First-principles data

hybrid DFT (HSE06) run on Hf3Sn (Pm-3m, #221) finished: enthalpy of formation = -0.25 eV per atom
evGW@r2SCAN run on Na4BaSb2 (R-3m, #166) finished: computed energy band gap = 1.64 eV
DFT-LDA run on GaAl4N3As2 (R3m, #160) finished: enthalpy of formation = -0.91 eV per atom
DFT (PBEsol) run on Ti2PtNiGe2 (R3m, #160), +2% uniaxial deformation along [0001], cell otherwise fixed (remark: doubtful) finished: static dielectric constant κ = 27.3
r2SCAN+rVV10 run on V3Co4Zn (R-3m) finished: magnetization M = 0.62 μB per atom
PET-OMat-S (machine-learned potential) run on Cu2ZnTiS2Se2 (Fmm2, #42) finished: average volume per atom = 20.8 Å³ per atom
DD-RSH-CAM run on LaGeN2F (Cmcm, #63), -2.4% uniaxial deformation along [100], cell otherwise fixed finished: computed smallest valence-to-conduction band gap at the same k-point = 3.351 eV
DFT-LDA run on Fe2Pd3Cu (P4/mmm, #123), using the Fe2Pd3Au cell parameters finished: magnetization M = 1.17 μB per atom
DFT-LDA run on orthorhombic osmium diboride, at 1.5 gigapascals finished: density of states within about 0.2 eV of the Fermi energy = 0.206 states/eV per atom
rMS-RPBEl run on LaIr2 (Fd-3m), on the lattice of NdIr2 finished: density of states within about 0.2 eV of the Fermi energy = 0.581 states/eV per atom
DD-r2SCANH run on scandium disilicate (Sc2Si2O7) (P21/c, #14) finished: computed smallest valence-to-conduction band gap at the same k-point = 8.546 eV
DFT (r2SCAN) run on AuPdCuSn (I-4m2, #119) finished: ρλ figure of merit for basal-plane transport = 9.150 10⁻¹⁶ Ω m², ρλ figure of merit for c-axis transport = 7.946 10⁻¹⁶ Ω m²